Computed values

low-density amorphous InGaZnO4 (5.24 g/cm³), O atom (bonded to 3 In and 1 Ga; 3.43 Å from the defect) at interstitial H (charge -1; as a hydroxyl; nearest metals In at 2.5 Å, In at 2.7 Å, Zn at 2.8 Å, In at 2.8 Å and In at 3.1 Å) by DFT (r2SCAN) (remark: such values missed their lab check; a learned potential made the glass; metals trap two of the electrons, and in HSE06 such forms are almost never as stable as charge +1; includes a lasting rearrangement of the glass) -> ¹⁷O quadrupolar coupling constant C_Q -2.82 MHz, EFG asymmetry parameter η 0.43